Computed values

At the r²SCAN+rVV10 level, α-In<sub>2</sub>Se<sub>3</sub>-type monolayer GaInSe<sub>3</sub> (Se-Ga-Se-In-Se, bottom to top) (polar structure (tetrahedral metal below), homogeneous reversal with the lattice fixed, starting from tetrahedral metal below and octahedral above, s is the all-atom path length) (remark: not checked against measurements) shows an out-of-plane offset of the central anion from the metals' mean height, positive upward, at s = 2.35 Å of -0.06 Å, an out-of-plane offset of the central anion from the metals' mean height, positive upward, at s = 2.73 Å of -0.18 Å, an out-of-plane offset of the central anion from the metals' mean height, positive upward, at s = 3.01 Å of -0.27 Å, an out-of-plane offset of the central anion from the metals' mean height, positive upward, at s = 3.46 Å of -0.37 Å, an out-of-plane offset of the central anion from the metals' mean height, positive upward, at s = 3.75 Å of -0.42 Å and an out-of-plane offset of the central anion from the metals' mean height, positive upward, at s = 4.13 Å of -0.46 Å.